{"compound": "Mg3PtSe2Te2", "space_group": "Pmmm, no. 47", "method": "MS2", "volume [Å³ per atom]": 22}
{"compound": "1T-hafnium diselenide", "space_group": "P-3m1, no. 164", "method": "rev-vdW-DF2", "remark": "without LO-TO splitting", "top optical phonon [cm⁻¹]": 216}
{"compound": "Rb4Pd3Ni3S8", "space_group": "C2", "system": "-1% biaxial strain in the (001) plane", "method": "HSE", "calculated band gap [eV]": 2.3}
{"compound": "ordered Si0.5Ge0.5", "space_group": "P-6m2, no. 187", "system": "biaxially strained by -1.5% in the (10-10) plane", "method": "HSE06@PBE", "calculated smallest direct gap [eV]": 0.930}